Simulation summary

Cu (Fm-3m, cubic), Mn_Cu–P_Cu defect pair, supercell of 108 sites, pair distance 2.56 Å, ideal sites 2.53 Å apart, 4 shared host neighbours by DFT (r2SCAN) (remark: this method missed its lab check on indium's pairs in Cu and Ag) -> binding energy (positive for attraction) 0.073 eV